Calculated properties

the gas-phase dissociative electron attachment e⁻ + SnH2Cl → SnHCl + H⁻ was studied in CCSD(T)//ωB97X-D3(BJ) (remark: not checked against measurements), where its thermochemical onset at 0 K equals 0.83 eV.
Within r²SCAN+rVV10, t-ZrO2:Ba (P42/nmc) with 3.12% Ba on the cation sublattice and 1.56% charge-compensating V_O on the O sublattice (in-plane lattice fixed to the polar phase's (001) plane at +1% biaxial strain, most stable orientation of this phase, one Zr31BaO63 special quasirandom structure) (remark: the tetragonal cell is distorted, and is tetragonal only on average) is found to have a mean Z* of Ba of 2.85 e, a mean Z* of Zr of 5.36 e and a mean Z* of O of -2.68 e.
Within harmonic transition-state theory on optB88-vdW//rev-vdW-DF2, Ta(NH2)Br2(a) + H(a) → Ta(NH2)Br(a) + HBr(a) on an ε-TaN(10-11) slab terminated by N atoms (remark: the same calculation in rev-vdW-DF2 missed its lab check on barriers; no saddle, and the path may rise further) is found to have a 200 °C forward rate constant per site at unit coverages, log10(k/s⁻¹) of -20.1, a 300 °C forward rate constant per site at unit coverages, log10(k/s⁻¹) of -14.2, a 400 °C forward rate constant per site at unit coverages, log10(k/s⁻¹) of -10.0 and a log10 of the reverse rate coefficient in s⁻¹ per surface site at 300 °C, for unit coverages of the reacting species of 4.3.
Within r²SCAN + Boltzmann transport, the (111) surface of L1_2 Al3Lu with one F adatom per cell (cell cross-section parallel to the surface: 120 Å²) (remark: this method missed its lab check on pure metals) is found to have a diffusivity of surface scattering, 1 - p (0 if perfectly specular) of 0.671, a one surface's contribution to (ρ − ρ0)d in a thick film of 14.74 μΩ cm nm, a non-specular (diffuse) scattering cross section per defect of 3.7 Å² and a defect contribution to resistivity times film thickness, relative to the clean surface and normalized to 1 defect/nm² of 0.81 μΩ cm nm.
An O atom (neighbours Ga at 1.86 Å (which has 4 O), Ga at 1.88 Å (4 O), Ga at 1.96 Å (3 O); 2.9 Å from the defect) at an O vacancy (charge 0; the missing O was bonded to 3 Ga; nearest metals Ga at 1.4 Å, Ga at 1.5 Å, Ga at 2.3 Å, Ga at 2.7 Å and Ga at 3.4 Å) in indium gallium oxide (amorphous, 1 In per 5 Ga) was studied in HSE06 on r²SCAN geometries (remark: such values missed their lab check; a learned potential made the glass; includes a lasting rearrangement of the glass), where its ¹⁷O C_Q equals 6.73 MHz and its electric-field-gradient (EFG) asymmetry η equals 0.26.
a layer of adsorbed NO on silicon-terminated CoSi2 (111) (surface cell area 1.12 nm²) was studied in rev-vdW-DF2 (remark: at best metastable in rev-vdW-DF2; a forced packing, past saturation), where its electron work function at a surface coverage of 12.6 nm⁻² equals 6.06 eV and its mean atoms-in-molecules (Bader) net charge per adsorbate at 12.6 per square nanometre equals -0.56 e.
a free-standing (-101) film of 8 cation layers cut from monoclinic (P21/c) HfO2 (with 5 H2O taken up on each face per 35 Å² cell) was studied in one-shot HSE06 on r²SCAN+rVV10 orbitals and geometries (remark: not checked against measurements), where its formation energy relative to monoclinic P21/c bulk and gas-phase H2O at 0 K equals -162.3 meV per cation.
Within r²SCAN+rVV10, the reaction OH* + aniline → NHPh* + H2O on amorphous Ta2O5 with 4.7 OH/nm² (1.27 nm² supercell) (remark: this method missed its lab check on barriers; one patch of a glass that a learned potential made; the slab has a lower form) is found to have a barrier height measured from the adsorbed state of 1.36 eV and an ETS relative to the separated reactants of -0.13 eV.
Tricarbonyl(1,3-cyclohexadiene)ruthenium adsorbed on AlN(0001) with 75% of the surface Al atoms bearing NH2 and 25% bearing NH3 (1.00 nm² supercell) was studied in ωB97M-V//r²SCAN+rVV10 (remark: not checked against measurements; the polar slab has an unscreened field), where its molecular E_ads, negative for exothermic adsorption equals -0.69 eV.
Within HSE06 on r²SCAN geometries, an O atom (bonded to 3 Ga; 3.71 Å from the defect) at interstitial H (charge -1; as a hydroxyl; nearest metals Ga at 2.3 Å, Zn at 2.4 Å, Ga at 2.5 Å, Ga at 2.6 Å and Ga at 2.7 Å) in gallium zinc oxide (amorphous, 5 Ga per 1 Zn) (remark: such values missed their lab check; a learned potential made the glass; metals trap two of the electrons, and in HSE06 such forms are almost never as stable as charge +1; includes a lasting rearrangement of the glass) is found to have a ¹⁷O C_Q of 5.86 MHz.
the reaction 3 MoO2I2(g) → Mo(s) + 2 MoOI3(g) + 2 O2(g) was studied in optB88-vdW//rev-vdW-DF2 (remark: this method missed its lab check, putting depositions too far uphill), where its ΔEel for the reaction equals 10.13 eV, its reaction Gibbs energy at 200 °C with all gaseous species at partial pressures of 1 bar equals 9.27 eV, its reaction Gibbs energy at 300 °C with all gaseous species at partial pressures of 1 bar equals 9.10 eV and its reaction Gibbs energy at 400 °C with all gaseous species at partial pressures of 1 bar equals 8.92 eV.
Within r2SCAN meta-GGA, interstitial hydrogen at the basal 30° Shockley partial with an silicon core in SiC in #186 (4H polytype, Burgers vector 1/3⟨1-100⟩, line along ⟨11-20⟩, glide plane (0001), core structure: glide set, with its core atoms paired along the line, one defect per 12.3 Å of line) (remark: not checked against measurements) is found to have a Fermi level above the bulk VBM at which the defect at the core changes between charge states +1 and -1 of 1.99 eV and a bulk defect level (+1/-1) above Ev of 1.35 eV.